orthorhombic CoSrOS (Pmmm), at a pressure of 6 GPa; PET-OMat-S (machine-learned potential) (remark: doubtful: it relaxed to a cell whose proportions differ from the given one's by over 8%); volume: 17.4 Å³ per atom